ordered Mg0.25Cd0.75O [Pm-3m, No. 221]
functional: CHGNet 0.3.0 (machine-learned potential)
remark: doubtful: the cell and its end members may not have kept one structure
enthalpy of mixing ΔH_mix from the Fm-3m end members CdO and MgO: 93.46 meV atom⁻¹